the RPA on a reaction (on r2SCAN's orbitals) predicts that sulvanite Cu3NbTe4 [P-43m, No. 215] has an energy given off on taking up O2 by the RPA of 5.87 eV per molecule.

the RPA on a reaction (on r2SCAN's orbitals) gives CuBeGaSe3 [Cc, No. 9] (reaction: uptake_O2) an energy given off on taking up O2 by the RPA of 8.37 eV per molecule.

the RPA on a reaction (on r2SCAN's orbitals) gives MgCdSeS [P3m1] an energy given off on taking up O2 by the RPA of 5.97 eV per molecule.

the RPA on a reaction (on r2SCAN's orbitals) gives sulvanite-type copper vanadium telluride an energy given off on taking up O2 by the RPA of 5.67 eV per molecule.